Calculated properties

compound  space group  method  result  experiment
orthorhombic Al2LiTe3I  Pma2  HSE06 hybrid DFT  computed minimum direct band gap 2.45 eV  -
orthorhombic SnTe  Pnma  HSE06 hybrid DFT  computed minimum direct band gap 0.95 eV; computed SOC-corrected band gap 0.37 eV  SnTe (Fm-3m): band gap 0.3 eV (0 K); SnTe (rock-salt, Fm-3m): band gap 0.3 eV (0 K, direct)